First-principles data

At the revPBE level, Ba2Mn3As2O2 [I-4m2] (-3% uniaxial strain along [110], other dimensions held) (remark: doubtful) shows a spin polarization near EF of -47.53 %. At the MACE-MPA-0 (machine-learned potential) level, BiBa4Sb [Cmmm] shows a GH of 11.72 GPa, an E_Hill of 29.75 GPa, a maximum phonon frequency at Γ (simulation cell) of 92.65 cm^-1 and an energy difference ΔE with respect to the I4mm ordered configuration of 1.677 meV per atom. According to PET-MAD-S 1.6 (machine-learned potential), Mo6C5 [C2/m] (+1.6% (001) biaxial strain, out-of-plane dimension fixed) has a strain energy per atom of 9.169 meV per atom and a mean in-plane stress σ∥ (positive = tensile) of 7.806 GPa. At the PET-OMat-S (machine-learned potential) level, CrMoS6 [Fm-3m] shows a min. optical phonon freq. at Γ (imag. as negative) of -182.2 cm^-1. According to PW91, a two-dimensional crystal of germanium monoselenide (biaxial strain ε∥ = +1.5%) has a conduction-band effective mass of 0.23 mₑ. At the rSCAN level, FeSbO4 [Cmmm] (+2.4% uniaxial strain along [010]) shows a calculated bandgap of 1.4 eV. At the LDA level, Ge2SiC [P-6m2] (under 0.5 GPa) (remark: without LO-TO splitting) shows a maximum zone-center phonon frequency (no LO-TO splitting) of 506 cm^-1. According to HSE06@PBE, AlGaN2 [Cm] (-1.2% (001) biaxial strain) has a calculated minimum direct band gap of 4.107 eV. At the r²SCAN level, Bi2Os2O7 [Fd-3m] shows a mean atomic volume of 13 Å3/atom. According to rev-vdW-DF2, ScGe2SbTe5 [P3m1] (+0.8% strain applied along the [1-100] axis) has a strain energy per atom of 0.335 meV per atom and a longitudinal stress in uniaxial tension (+) or compression (−) of 0.480 GPa. According to MACE-MPA-0 (machine-learned potential), TiPbCaSrO6 [I-4] has a ΔHf of -2.5 eV atom⁻¹. At the GGA-PBE level, ZnAgRe2 [P4/mmm] shows a mean atomic volume of 15 Å3/atom. At the r²SCAN level, Zn3CdS2Te2 [Cmm2] (-2% (010) biaxial strain) shows a length of lattice vector a of 8.115 angstrom, a lattice parameter b of 8.511 angstrom, a c-axis lattice parameter of 5.715 angstrom, a calculated density of 5.283 g/cc, a mean nearest-neighbour distance of 2.455 angstrom and a min. Cd–1NN distance of 2.559 angstrom. According to LDA, Pb3MgO4 [I4mm] (remark: doubtful) has a hole effective mass (harmonic mean over directions) of 2.839 mₑ. At the GGA-PBE level, TaScCa2O6 [P4/mmm] shows a calculated density of 5.104 g/cc, a mean nearest-neighbour distance of 2.115 angstrom, a length of lattice vector a of 4.014 angstrom, a c-axis lattice parameter of 8.119 angstrom and a ⟨dNN⟩ (Sc site, 6-fold coordination) of 2.040 angstrom. According to PET-MAD-S 1.6 (machine-learned potential), a two-dimensional crystal of MoCrO6 has a min. optical phonon freq. at Γ (imag. as negative) of 78.15 cm^-1. According to HSEsol, Sn4SeTe7 [P3m1] has a calculated bandgap of 0.0 eV. According to PBE0@PBE, AuAgBr2 [P3m1] has a calculated bandgap of 1.8 eV. According to PET-OMat-S (machine-learned potential), SnSi2Ge3 [I-4m2] (+3% (001) biaxial strain, out-of-plane dimension fixed) (remark: without LO-TO splitting) has a maximum zone-center phonon frequency (no LO-TO splitting) of 348 cm^-1. According to GGA-PBEsol, SnTiBa2O6 [P4/mmm] (+1.2% (001) biaxial strain) has a strain energy per atom of 3.546 meV per atom and a mean in-plane stress σ∥ (positive = tensile) of 3.718 GPa. According to SevenNet-l3i5 (machine-learned potential), Ni2VSi [Fm-3m] has a mean atomic volume of 12 Å3/atom. At the MACE-MPA-0 (machine-learned potential) level, barium iron tantalate [P4/mmm] (+2.4% strain applied along the [100] axis) (remark: not the ground state) shows a mean atomic volume of 14 Å3/atom. According to r2SCAN+rVV10, GeBi3SbS7 [P3m1] has a ΔHf of -0.4 eV atom⁻¹. According to GGA-PBE, CuSc [Pm-3m] (cell parameters taken from ScAg) has an elastic stiffness coefficient c44 of 28.49 GPa, a νH of 0.237, a longitudinal sound velocity vl (polycrystalline) of 4.154 km s⁻¹, a transverse sound velocity vt of the polycrystalline aggregate of 2.440 km s⁻¹ and a Debye characteristic temperature from elastic data of 295.1 K.